DFT results

compound	system	functional	remark	length of the shortest oxygen–gallium bond [Å]	largest bonded O–Ga distance [Å]
amorphous InGaZnO₄ with 6.9 OH groups/nm²	surface O atom (bonded to 2 Ga; 1.0 Å below the adsorbate-free surface's top heavy atom) beside the adsorbed product of the step O-H* + O-Ta(NMe2)4* → (O)2Ta(NMe2)3* + HNMe2 (earlier: Ta(NMe2)5 binds at O-H and loses NMe2 as HNMe2), coverage 0.86 × 10¹⁴ cm⁻²	r2SCAN+rVV10	one small patch, and a learned potential made the glass; the surface is metastable, as it has a lower form; the product may have lower forms	1.77	1.82